Computed values

Within r2SCAN on HSE06 geometries, the Al-Ga pair (Al_{Zr}–Ga_{Zr}) in monoclinic ZrO2 (charge -1, spin 1/2, about C1 symmetry, nucleus: Zr with 7 O at 2.05 to 2.35 Å, 4.89 Å from the atom with the most spin) (remark: this charge is never the stable one; the isotropic part is numerically unsure by about 3 MHz; the isotropic part lacks core polarization; in a test radical the isotropic part was over 25% off the all-electron value) is found to have a ⁹¹Zr isotropic hyperfine coupling constant of -2.70 MHz.